First-principles data

Q: What does r²SCAN+rVV10 give for polar orthorhombic (Pca21) ZrO2 with Er on 12.5% of the cation sites and compensating vacancies on 3.12% of the O sites (stress-free, one quasi-random Zr28Er4O62 cell, single domain, axis 1 the long one and 3 along the polarization as counted from fluorite) (remark: not checked against measurements; a more distorted form of the stress-free polar phase is lower)?
A: The piezoelectric constant e33 is -1.06 C/m², the piezoelectric constant e31 is -0.37 C/m², the piezoelectric constant e32 is -1.31 C/m², the piezoelectric constant e15 is 0.03 C/m² and the piezoelectric constant e24 is 0.77 C/m².

Q: What does DFT-r2SCAN give for Mg/Zr co-substituted wurtzite GaN with cation-site fractions of 12.5% Mg and 12.5% Zr (stress-free, one quasi-random Ga36Mg6Zr6N48 cell, single domain) (remark: not checked against measurements)?
A: The piezoelectric constant e33 is 1.59 C/m², the piezoelectric constant e31 is -0.53 C/m², the piezoelectric constant e15 is -0.25 C/m² and the piezoelectric constant e31,f of a clamped film is -1.17 C/m².

Q: What does DFT-HSE06 give for w-Al₀.₆₇Sc₀.₃₃N with 12.5% Si and 4.17% compensating vacancies on the cation sublattice (stress-free, one quasi-random Al24Sc16Si6N48 cell, single domain) (remark: not checked against measurements)?
A: The piezoelectric constant e33 is 2.17 C/m², the piezoelectric constant e31 is -0.49 C/m², the piezoelectric constant e15 is -0.26 C/m² and the piezoelectric constant e31,f of a clamped film is -1.62 C/m².

Q: What does DFT-HSE06 give for wurtzite AlN in which Zn replaces 2.08% of the cations and O replaces 2.08% of the anions (stress-free, one quasi-random Al47ZnN47O cell, single domain) (remark: not checked against measurements)?
A: The piezoelectric constant e33 is 1.52 C/m², the piezoelectric constant e31 is -0.59 C/m², the piezoelectric constant e15 is -0.32 C/m² and the piezoelectric constant e31,f of a clamped film is -1.03 C/m².

Task: estimate the DFT (LDA) result for polar orthorhombic (Pca21) HfO2 with C on 3.12% of the cation sites (stress-free, one quasi-random Hf31CO64 cell, single domain, axis 1 the long one and 3 along the polarization as counted from fluorite) (remark: not checked against measurements).
Answer: piezoelectric constant e33 -1.14 C/m², piezoelectric constant e31 -1.12 C/m², piezoelectric constant e32 -1.19 C/m², piezoelectric constant e15 -0.15 C/m² and piezoelectric constant e24 0.59 C/m²

Q: What does r²SCAN+rVV10 give for w-Zn₀.₆₇Mg₀.₃₃O with 2.08% Ti and 2.08% compensating vacancies on the cation sublattice (stress-free, one quasi-random Zn30Mg16TiO48 cell, single domain) (remark: not checked against measurements)?
A: The piezoelectric constant e33 is 1.49 C/m², the piezoelectric constant e31 is -0.60 C/m², the piezoelectric constant e15 is -0.44 C/m² and the piezoelectric constant e31,f of a clamped film is -1.50 C/m².

Task: estimate the DFT-PBEsol result for polar orthorhombic (Pca21) ZrO2 with uncompensated vacancies on 3.12% of the O sites ((111) film at 0% biaxial strain, Zr32O62 cell, single domain, axis 1 the long one and 3 along the polarization as counted from fluorite) (remark: not checked against measurements).
Answer: piezoelectric constant e33 -1.92 C/m², piezoelectric constant e31 -1.35 C/m², piezoelectric constant e32 -1.72 C/m², piezoelectric constant e15 -0.23 C/m² and piezoelectric constant e24 0.76 C/m²

Q: What does DFT (LDA) give for Al–Y co-doped polar o-phase Hf₀.₅Zr₀.₅O₂ (Pca2_1) with Al on 6.25% and Y on 6.25% of cation sites, compensated by vacancies on 3.12% of O sites (stress-free, one quasi-random Hf14Zr14Al2Y2O62 cell, single domain, axis 1 the long one and 3 along the polarization as counted from fluorite) (remark: not checked against measurements)?
A: The piezoelectric constant e33 is -2.27 C/m², the piezoelectric constant e31 is -0.11 C/m², the piezoelectric constant e32 is -1.59 C/m², the piezoelectric constant e15 is -0.35 C/m² and the piezoelectric constant e24 is 1.26 C/m².

Task: estimate the DFT-r2SCAN result for Mg-doped polar orthorhombic Hf₀.₅Zr₀.₅O₂ (Pca2₁) with Mg on 6.25% of cation sites and charge-compensating vacancies on 3.12% of O sites (stress-free, one quasi-random Hf15Zr15Mg2O62 cell, single domain, axis 1 the long one and 3 along the polarization as counted from fluorite) (remark: not checked against measurements).
Answer: piezoelectric constant e33 -0.70 C/m², piezoelectric constant e31 -0.96 C/m², piezoelectric constant e32 -1.15 C/m², piezoelectric constant e15 -0.06 C/m² and piezoelectric constant e24 0.68 C/m²

Task: estimate the DFT-PBEsol result for Pca2₁ ZrO₂ with Sc on 6.25% and V on 6.25% of the cation sites (stress-free, one quasi-random Zr28Sc2V2O64 cell, single domain, axis 1 the long one and 3 along the polarization as counted from fluorite) (remark: not checked against measurements).
Answer: piezoelectric constant e33 -2.29 C/m², piezoelectric constant e31 -3.18 C/m², piezoelectric constant e32 -2.79 C/m², piezoelectric constant e15 -0.61 C/m² and piezoelectric constant e24 0.77 C/m²

Q: What does DFT-PBEsol give for w-GaN:In with In at 8.33% of cation sites ((0001) film at +3% biaxial strain, one quasi-random Ga44In4N48 cell, single domain) (remark: not checked against measurements)?
A: The piezoelectric constant e33 is 1.17 C/m², the piezoelectric constant e31 is -0.16 C/m², the piezoelectric constant e15 is -0.15 C/m² and the piezoelectric constant e31,f of a clamped film is -0.47 C/m².

Q: What does DFT (LDA) give for Sr/Ti co-substituted wurtzite GaN with cation-site fractions of 4.17% Sr and 4.17% Ti (stress-free, one quasi-random Ga44Sr2Ti2N48 cell, single domain) (remark: not checked against measurements)?
A: The piezoelectric constant e33 is 0.87 C/m², the piezoelectric constant e31 is -0.43 C/m², the piezoelectric constant e15 is -0.32 C/m² and the piezoelectric constant e31,f of a clamped film is -0.69 C/m².